First-principles data

With DFT (LDA), we obtain for an antiparallel bilayer of Bi2SeTe2 midway between AbCaB CbAcB and AbCaB AcBaC stacking (sites labeled bottom to top, uppercase for anions and lowercase for cations) (remark: not checked against measurements) an energy relative to AbCaB CbAcB stacking of 37.57 meV per unit cell and an interlayer distance between facing atomic planes of 2.982 angstrom.